Calculated properties

Within r2SCAN0, orthorhombic Sr₂₃Hf₄RuO₃₂ in #65 is found to have a theoretical density of 5.50 g/cm³ and a ΔE vs. competing phases of 66 meV per atom.